First-principles data

r2SCAN-D4/SMD//B3LYP-D4 gives the cleavage of the Si–Si bond in the Si cluster model SiH2(SiH3)-SiH3 by aqueous HF2⁻ (4 further explicit waters, etchant at 1 mol/L, associative path) (remark: this method missed its lab check) a largest free energy barrier at 25 °C measured from the reactants or any preceding minimum of 101.1 kJ/mol and a common logarithm of the transition-state theory (TST) rate per bond per second in 1 molar etchant at 25 °C of -4.9. PBE0-D3(BJ)/SMD//B3LYP-D4 predicts that Sn–O bond rupture of the Sn(OH)3–OIn(OH)2(H2O) cluster by water-solvated HF2⁻ (model for oxides of In, Ga, Zn or Sn, as in IGZO or ITO) (3 further explicit waters, etchant at 1 mol/L, a path on which the metal first binds the new group) (remark: this method missed its lab check; the metal has fewer neighbors than in many solids, so may react far more easily than its film; the metal may hold too few waters; ωB97M-V's barriers on metals are below measured ones; forms with a further bridge, which can be much lower, were left out) has a largest free energy barrier at 25 °C measured from the reactants or any preceding minimum of 58.7 kJ/mol and a common logarithm of the transition-state theory (TST) rate per bond per second in 1 molar etchant at 25 °C of 2.5. ωB97M-V/C-PCM//B3LYP-D4 gives acid hydrolysis of the Al–O bond in the Al2O3 cluster model AlCl2(H2O)-OAl(OH)2(H2O) by aqueous H3O⁺ (3 further explicit waters, etchant at 1 mol/L, hydrolysis) (remark: this method missed its lab check; the metal has fewer neighbors than in many solids, so may react far more easily than its film; the metal may hold too few waters; ωB97M-V's barriers on metals are below measured ones; forms with a further bridge, which can be much lower, were left out) a largest free energy barrier at 25 °C measured from the reactants or any preceding minimum of 31.0 kJ/mol and a common logarithm of the transition-state theory (TST) rate per bond per second in 1 molar etchant at 25 °C of 7.4. ωB97M-V/C-PCM//B3LYP-D4 predicts that Si(OH)3-OH(aq) hydrolysis via Si–O scission (4 further explicit waters, in pure water, an alternative to the lowest path found, associative path) (remark: this method missed its lab check) has a largest free energy barrier at 25 °C measured from the reactants or any preceding minimum of 99.0 kJ/mol. ωB97M-V/C-PCM//B3LYP-D4 gives the aqueous cleavage of the Hf-N bond of Hf(OH)3-NH2 (a cluster model of the oxidised surface of a nitride of Hf) by HF (3 further explicit waters, etchant at 1 mol/L, a path on which the metal first binds the new group) (remark: this method missed its lab check; the metal has fewer neighbors than in many solids, so may react far more easily than its film; the metal may hold too few waters; ωB97M-V's barriers on metals are below measured ones) a largest free energy barrier at 25 °C measured from the reactants or any preceding minimum of 56.4 kJ/mol and a common logarithm of the transition-state theory (TST) rate per bond per second in 1 molar etchant at 25 °C of 2.9. ωB97M-V/SMD//B3LYP-D4 predicts that the reaction of the HF2⁻ anion with Sn(OH)3–OSn(OH)3 (model compound for SnO2) that cleaves the Sn–O linkage in water (6 further explicit waters, etchant at 1 mol/L, an alternative to the lowest path found, a path on which the metal first binds the new group) (remark: this method missed its lab check; the metal has fewer neighbors than in many solids, so may react far more easily than its film; the metal may hold too few waters; ωB97M-V's barriers on metals are below measured ones; forms with a further bridge, which can be much lower, were left out) has a largest free energy barrier at 25 °C measured from the reactants or any preceding minimum of 65.1 kJ/mol. ωB97M-V/C-PCM//B3LYP-D4 predicts that acid hydrolysis of the Si-C bond of Si(OH)3-CH2F by H3O⁺ in water (cluster model of an as-deposited or plasma-treated low-k film) (3 further explicit waters, etchant at 1 mol/L, associative path) (remark: this method missed its lab check; probably too high, as the hydronium must stay beside the bond) has a largest free energy barrier at 25 °C measured from the reactants or any preceding minimum of 193.3 kJ/mol and a common logarithm of the transition-state theory (TST) rate per bond per second in 1 molar etchant at 25 °C of -21.1. LC-ωPBE-D3(BJ)/SMD//B3LYP-D4 gives reaction of Sn(OH)3-OSn(OH)2CH3 with OH⁻ in water breaking the Sn-O bond (cluster model of a tin-oxo resist) (3 further explicit waters, etchant at 1 mol/L, hydrolysis) (remark: this method missed its lab check; the metal has fewer neighbors than in many solids, so may react far more easily than its film; the metal may hold too few waters; ωB97M-V's barriers on metals are below measured ones; forms with a further bridge, which can be much lower, were left out) a largest free energy barrier at 25 °C measured from the reactants or any preceding minimum of 36.1 kJ/mol and a common logarithm of the transition-state theory (TST) rate per bond per second in 1 molar etchant at 25 °C of 6.5. ωB97M-V/C-PCM//B3LYP-D4 gives the aqueous oxidation of the Si-H bond of SiH2(GeH3)-H (a cluster model of SiGe) by ClO⁻ (3 further explicit waters, etchant at 1 mol/L, multistep oxidation) (remark: this method missed its lab check; only the oxidant's O transfer was searched, and its Cl transfer may be much faster) a largest free energy barrier at 25 °C measured from the reactants or any preceding minimum of 88.7 kJ/mol and a common logarithm of the transition-state theory (TST) rate per bond per second in 1 molar etchant at 25 °C of -2.7. PBE0-D3(BJ)/SMD//B3LYP-D4 gives the aqueous oxidation of the Si-Ge bond of Si(GeH3)(OH)2-GeH3 (a cluster model of SiGe) by HO2⁻ (2 further explicit waters, etchant at 1 mol/L, multistep oxidation) (remark: this method missed its lab check; rough, as its top isn't a saddle; ωB97M-V's barriers for Ge and SiGe are far above those from measured etch rates) a largest free energy barrier at 25 °C measured from the reactants or any preceding minimum of 35.9 kJ/mol and a common logarithm of the transition-state theory (TST) rate per bond per second in 1 molar etchant at 25 °C of 6.5. LC-ωPBE-D3(BJ)/SMD//B3LYP-D4 gives Si-H oxidation in Si(OSiH3)(SiH3)2-H by aqueous ClO⁻ (Si native oxide cluster model) (3 further explicit waters, etchant at 1 mol/L, multistep oxidation) (remark: this method missed its lab check; only the oxidant's O transfer was searched, and its Cl transfer may be much faster) a largest free energy barrier at 25 °C measured from the reactants or any preceding minimum of 84.6 kJ/mol and a common logarithm of the transition-state theory (TST) rate per bond per second in 1 molar etchant at 25 °C of -2.0. r2SCAN-D4/SMD//B3LYP-D4 gives the aqueous cleavage of the Si-O bond of Si(OH)3-OC2H5 (a cluster model of deposited SiO2) by water (helped by H3PO4) (3 further explicit waters, etchant at 1 mol/L, an alternative to the lowest path found, associative path) (remark: this method missed its lab check) a largest free energy barrier at 25 °C measured from the reactants or any preceding minimum of 62.9 kJ/mol.